When AgCuZn2 [I-4m2] is calculated with BEEF-vdW (remark: doubtful), the Drude plasma energy (along c) is 7.067 eV.
When HfTiSn2 [P4/mmm] is calculated with r2SCAN meta-GGA (remark: doubtful), the Drude plasma energy (along c) is 4.153 eV.